DFT results

crystal, system, theory, remark, result
amorphous SiO2 surface with an OH density of 4.1 nm⁻², "reaction O-H* + Ru(tmm)(CO)3 → O-Ru(CO)3(tmm·H)* (Ru(tmm)(CO)3 = tricarbonyl(trimethylenemethane)ruthenium) at a full inhibitor layer of acetic acid (bound by AcOH + OH* → C2H3O2* + H2O; 3.4 per nm²), less one molecule per cell,, A = 1.45 nm², P = 10 Pa", transition-state theory on optB88-vdW//r2SCAN+rVV10, not checked against measurements; one patch of a glass that a learned potential made; the slab has a lower form; with estimated vibrations, "Arrhenius activation energy of the reaction from the adsorbed state (250 °C) 1.17 eV; log10 of the rate constant of the reaction from the adsorbed state in s⁻¹ (250 °C) 1.2; log10 of the reverse rate constant in s⁻¹ (250 °C) 3.1; log10 of the forward rate per site in s⁻¹, ignoring the reverse reaction (250 °C) -5.7"
bare (111) face of copper, "reaction [C4H6O2]H* + RuO4 → [C4H6O2]ORuO2(OH)* at a full inhibitor layer of butanoic acid (bound by nPrCOOH → C4H7O2* + ½ H2; 6.1 per nm²), A = 1.48 nm², P = 10 Pa", transition-state theory on rev-vdW-DF2//r2SCAN+rVV10, "not checked against measurements; an unconfirmed saddle; the adsorbed precursor is ionized, so this holds only at about one per cell; with estimated vibrations", Arrhenius activation energy of the reaction from the adsorbed state (250 °C) 1.14 eV; log10 of the rate constant of the reaction from the adsorbed state in s⁻¹ (250 °C) 0.6
"TiN (100), bare", "reaction Mo(NtBu)2(NMe2)2 → Mo(NtBu)2(NMe2)* + NMe2* (Mo(NtBu)2(NMe2)2 = bis(tert-butylimido)bis(dimethylamido)molybdenum) at a full inhibitor layer of 3-hexyne (bound by hexyne → C6H9* + ½ H2; 2.8 per nm²), A = 1.78 nm², P = 10 Pa", transition-state theory on optB88-vdW//r2SCAN+rVV10, "not checked against measurements; an unconfirmed saddle; its electronic state is in doubt; the inhibitors move aside, over an unknown barrier; with estimated vibrations", "Arrhenius activation energy of the reaction from the adsorbed state (250 °C) 2.26 eV; log10 of the rate constant of the reaction from the adsorbed state in s⁻¹ (250 °C) -13.2; log10 of the forward rate per site in s⁻¹, ignoring the reverse reaction (250 °C) -20.5"
amorphous Al2O3 with 7.2 OH per nm², "reaction [C5H7O2]* + Mo(CO)6 → [C5H7O2]Mo(CO)5* + CO at a full inhibitor layer of acetylacetone (enol) (bound by Hacac + OH* → C5H7O2* + H2O; 3.6 per nm²), less one molecule per cell,, 1.11 nm² cell, gas at 10 Pa", transition-state theory on ωB97M-V//r2SCAN+rVV10, not checked against measurements; one patch of a glass that a learned potential made; the slab has a lower form; with estimated vibrations, Arrhenius activation energy of the reaction from the adsorbed state (250 °C) 1.27 eV; log10 of the rate constant of the reaction from the adsorbed state in s⁻¹ (250 °C) 1.0; log10 of the reverse rate constant in s⁻¹ (250 °C) 7.9; log10 of the reaction probability per collision (250 °C) -11.3
bare (0001) face of ruthenium, "reaction [CH3S]* + Ru(tmm)(CO)3 → [CH3S]Ru(tmm)(CO)2* + CO (Ru(tmm)(CO)3 = tricarbonyl(trimethylenemethane)ruthenium) at a full inhibitor layer of methanethiol (bound by MeSH → CH3S* + ½ H2; 6.3 per nm²), A = 1.57 nm², P = 10 Pa", transition-state theory on rev-vdW-DF2//r2SCAN+rVV10, not checked against measurements; an unconfirmed saddle; with estimated vibrations, Arrhenius activation energy of the reaction from the adsorbed state (250 °C) 1.92 eV; log10 of the rate constant of the reaction from the adsorbed state in s⁻¹ (250 °C) -6.0; log10 of the reverse rate constant in s⁻¹ (250 °C) 10.7; log10 of the reaction probability per collision (250 °C) -21.9
amorphous InGaZnO4 surface with an OH density of 6.9 nm⁻², "reaction O-H* + Ru(EtCp)2 → O-Ru(EtCp)* + EtCpH (Ru(EtCp)2 = bis(ethylcyclopentadienyl)ruthenium) at a full inhibitor layer of (dimethylamino)trimethylsilane (bound by SiMe3(NMe2) + H* → SiC3H9* + C2H7N; 3.4 per nm²), less one molecule per cell,, A = 1.16 nm², P = 10 Pa", transition-state theory on optB88-vdW//r2SCAN+rVV10, not checked against measurements; one patch of a glass that a learned potential made; the slab has a lower form; with estimated vibrations, Arrhenius activation energy of the reaction from the adsorbed state (250 °C) 4.00 eV; log10 of the rate constant of the reaction from the adsorbed state in s⁻¹ (250 °C) -25.8; log10 of the reverse rate constant in s⁻¹ (250 °C) 0.9; log10 of the reaction probability per collision (250 °C) -35.4
a-Si3N4 surface bearing 4.3 NH2 groups and 4.3 NH groups per nm², "reaction N-H* + Ru(acac)3 → N-Ru(acac)2* + Hacac (Ru(acac)3 = tris(acetylacetonato)ruthenium) at a full inhibitor layer of acetic acid (bound by AcOH + NH2* → C2H3O2* + NH3; 4.3 per nm²), less one molecule per cell,, A = 1.16 nm², P = 10 Pa", transition-state theory on rev-vdW-DF2//r2SCAN+rVV10, "not checked against measurements; from a constrained structure, not a true saddle; its edge-sharing tetrahedra may be unusually reactive; one patch of a glass that a learned potential made; the slab has a lower form; with estimated vibrations", Arrhenius activation energy of the reaction from the adsorbed state (250 °C) 2.78 eV; log10 of the rate constant of the reaction from the adsorbed state in s⁻¹ (250 °C) -15.2; log10 of the reaction probability per collision (250 °C) -25.4
bare (110) face of molybdenum, "reaction Mo(MeCp)(CO)2(NO) → O* + C8H7MoNO2* (Mo(MeCp)(CO)2(NO) = dicarbonyl(methylcyclopentadienyl)(nitrosyl)molybdenum), A = 1.12 nm², P = 10 Pa", transition-state theory on r2SCAN+rVV10, this method missed its lab check on sticking probabilities; the adsorbed molecule has a nearly broken bond, Arrhenius activation energy of the reaction from the adsorbed state (250 °C) 0.03 eV; log10 of the prefactor of the reaction from the adsorbed state in s⁻¹ (250 °C) 13.2; log10 of the rate constant of the reaction from the adsorbed state in s⁻¹ (250 °C) 12.9